Computed values

1. nordenskiöldine (CaSn(BO3)2): DFT-r2SCAN largest eigenvalue of κ_lat (r2SCAN, phonon BTE, T = 300 K) 12.94 W/(m K)
2. tetragonal LiBO2: DFT-r2SCAN largest eigenvalue of κ_lat (r2SCAN, phonon BTE, T = 300 K) 37.73 W/(m K)